## Sn2Ge2RuP4 [P1]
r2SCAN meta-GGA results
mean electron mass: 0.21 electron masses

## CaO3 [Aea2]
DFT (PBEsol) results
mean electron mass: 1.41 electron masses

## GaPSiTe [#156]
MGGAC results
remark: doubtful
mean electron mass: 0.31 electron masses

## CsRbH2 [R3m]
PBEsol+D4 results
mean electron mass: 0.42 electron masses

## MgCdZnO₃ [#11]
MVS results
mean electron mass: 0.25 electron masses

## ZnCd₄S₂Se₃ [#160]
r²SCAN+D3(BJ)-ATM results
mean electron mass: 0.12 electron masses

## MgHgSiGeP₄ [#82]
AM05 results
mean electron mass: 0.83 electron masses

## Sr₃GeN₃ [#148]
HSE06 hybrid DFT results
mean electron mass: 0.84 electron masses

## MgHgZn2Te4 [I-42m]
DFT (PBEsol) results
mean electron mass: 0.08 electron masses

## ThSe₂Cl₂ [#12]
rVV10 results
mean electron mass: 0.37 electron masses

## Li2PbF6 [P-31m]
HSE06 hybrid DFT results
mean electron mass: 0.86 electron masses

## AuAlS₂ [#156]
HSE06 hybrid DFT results
remark: doubtful
mean electron mass: 0.19 electron masses

## Cu₂AlBSe₄ [#82]
r2SCAN meta-GGA results
mean electron mass: 0.16 electron masses

## LaInAl₂N₄ [#82]
DFT-LDA results
mean electron mass: 0.22 electron masses

## PbCd₅Te₂S₄ [#1]
DFT (PBEsol) results
mean electron mass: 0.23 electron masses

## CaAl₂Te₄ [#125]
r²SCAN+D4 results
mean electron mass: 0.28 electron masses

## NaRbTe [#189]
r2SCAN meta-GGA results
mean electron mass: 0.24 electron masses

## magnesium molybdate [#141]
r²SCAN+rVV10 results
mean electron mass: 1.56 electron masses

## Cd₈S₂Te₃Se₃ [#1]
DFT (PBEsol) results
mean electron mass: 0.07 electron masses

## Ba2ScAsO6 [Fm-3m]
LMBJ results
mean electron mass: 0.56 electron masses

## Bi₂Sb₄O₈S [#2]
AM05 results
mean electron mass: 0.57 electron masses

## Cs2Cu2SSe [Amm2]
r²SCAN+D3(BJ)-ATM results
mean electron mass: 0.37 electron masses

## PbZnSSe [#156]
MVS results
remark: doubtful
mean electron mass: 0.46 electron masses

## Au₂CdGeSe₂S₂ [#1]
PBEsol+U results
mean electron mass: 0.52 electron masses

## KNbTe2 [P63/mmc]
BEEF-vdW results
mean electron mass: 0.76 electron masses

## Ti₂Si₃C₅ [#119]
HSE06 hybrid DFT results
mean electron mass: 0.44 electron masses

## Ru₃As₇P₅ [#1]
DFT (PBEsol) results
mean electron mass: 0.39 electron masses

## RbCdAlBr₆ [#149]
r2SCAN meta-GGA results
mean electron mass: 0.41 electron masses

## BaCdF4 [Cmcm]
r²SCAN+D3(BJ) results
mean electron mass: 0.55 electron masses

## Cd₂Pb₂SnS₅ [#160]
TASK results
mean electron mass: 0.22 electron masses

## Ba₂CaPbTe₄ [#10]
DFT-LDA results
remark: doubtful
mean electron mass: 0.38 electron masses

## InAl₃PSb₃ [#25]
HSE06 hybrid DFT results
mean electron mass: 0.16 electron masses